Calculated properties

At the the Bethe-Salpeter equation for an X-ray absorption spectrum (on r²SCAN's bands) level, LuYO2(O2) in Cm, monoclinic (remark: at one of O's 4 sites) shows a Bethe–Salpeter O 1s photoabsorption cross section at the lowest-energy peak of 1.90 Mb.
At the the Bethe-Salpeter equation for an X-ray absorption spectrum (on r²SCAN's bands) level, cadmium metastannate (CdSnO3) in Pnma, orthorhombic (remark: at one of O's 2 sites) shows a Bethe–Salpeter O 1s photoabsorption cross section at the lowest-energy peak of 1.97 Mb.